HSE06 ΔSCF on r2SCAN+rVV10 geometries predicts that a C atom (in a molecule with no bond to the surface; bonded to 3 H and C; one of 2 alike) of intact adsorbed iPrOH on OH/H-terminated Si(100)-(2×1) (one of each per dimer, all OH on the same side of the dimer row) (coverage 0.85 × 10¹⁴ cm⁻²) has a core-level C 1s binding energy (from the vacuum level of the adsorbate-free surface, calibrated to one measured line) of 289.39 eV.